Crystal & Symmetry & Theory & Result \\
\hline
Nd2PrTl3Se6 & C2/m & r²SCAN+rVV10 & mean Bader atomic volume of thallium 31.3 Å^3; mean Bader atomic volume of praseodymium 20.8 Å^3; mean Bader atomic volume of neodymium 20.1 Å^3; mean Bader atomic volume of selenium 35.3 Å^3 \\
Mo$_{2}$Se$_{2}$TaTe$_{4}$ & R3m & r²SCAN+rVV10 & mean Bader atomic volume of tantalum 14.2 Å^3; mean Bader atomic volume of molybdenum 16.0 Å^3; mean Bader atomic volume of tellurium 29.9 Å^3; mean Bader atomic volume of selenium 27.2 Å^3 \\
C11H13ClN2O5S & P-1 & r²SCAN+rVV10 & mean Bader atomic volume of carbon 9.1 Å^3; mean Bader atomic volume of hydrogen 6.1 Å^3; mean Bader atomic volume of oxygen 16.3 Å^3; mean Bader atomic volume of nitrogen 9.0 Å^3; mean Bader atomic volume of sulfur 5.5 Å^3; mean Bader atomic volume of chlorine 29.1 Å^3 \\
Sc4Pd3Au2 & C2/m & r²SCAN & mean Bader atomic volume of scandium 10.9 Å^3; mean Bader atomic volume of palladium 22.5 Å^3; mean Bader atomic volume of gold 25.8 Å^3 \\
La$_{2}$PdPt$_{4}$Sn$_{3}$ & P$\bar{4}$m2 & r²SCAN & mean Bader atomic volume of lanthanum 22.3 Å^3; mean Bader atomic volume of palladium 19.3 Å^3; mean Bader atomic volume of platinum 24.5 Å^3; mean Bader atomic volume of tin 19.3 Å^3 \\
Cu10Zn & C2/m & r²SCAN & mean Bader atomic volume of copper 11.6 Å^3; mean Bader atomic volume of zinc 11.5 Å^3 \\
TmCd2 & P6/mmm & r²SCAN & mean Bader atomic volume of thulium 18.4 Å^3; mean Bader atomic volume of cadmium 25.9 Å^3 \\
AlLa$_{2}$Mg & Fm$\bar{3}$m & r²SCAN & mean Bader atomic volume of lanthanum 28.4 Å^3; mean Bader atomic volume of magnesium 22.6 Å^3; mean Bader atomic volume of aluminum 37.7 Å^3 \\
AgAu8Ga2 & C2/m & r²SCAN & mean Bader atomic volume of silver 15.7 Å^3; mean Bader atomic volume of gold 18.9 Å^3; mean Bader atomic volume of gallium 12.2 Å^3 \\
La10MgGa9O30 & P-1 & r²SCAN & mean Bader atomic volume of lanthanum 17.3 Å^3; mean Bader atomic volume of magnesium 4.2 Å^3; mean Bader atomic volume of gallium 6.6 Å^3; mean Bader atomic volume of oxygen 11.8 Å^3 \\
Cu$_{2}$GaSr$_{2}$ & Immm & r²SCAN & mean Bader atomic volume of strontium 21.4 Å^3; mean Bader atomic volume of copper 24.5 Å^3; mean Bader atomic volume of gallium 28.9 Å^3 \\
La$_{3}$Mg$_{3}$Ni$_{2}$ & C2/m & r²SCAN & mean Bader atomic volume of lanthanum 28.6 Å^3; mean Bader atomic volume of magnesium 20.6 Å^3; mean Bader atomic volume of nickel 27.2 Å^3 \\
Ca$_{2}$FeRh$_{2}$ & Immm & r²SCAN & mean Bader atomic volume of calcium 13.9 Å^3; mean Bader atomic volume of iron 18.5 Å^3; mean Bader atomic volume of rhodium 26.7 Å^3 \\
chalcopyrite BeSiAs2 & I-42d & r²SCAN & mean Bader atomic volume of beryllium 2.6 Å^3; mean Bader atomic volume of silicon 13.1 Å^3; mean Bader atomic volume of arsenic 30.0 Å^3 \\
Sc5Pd6Ga & Immm & r²SCAN & mean Bader atomic volume of scandium 10.6 Å^3; mean Bader atomic volume of palladium 23.0 Å^3; mean Bader atomic volume of gallium 16.2 Å^3 \\
MgPY$_{2}$ & R$\bar{3}$m & r²SCAN+rVV10 & mean Bader atomic volume of yttrium 19.6 Å^3; mean Bader atomic volume of magnesium 39.6 Å^3; mean Bader atomic volume of phosphorus 29.9 Å^3 \\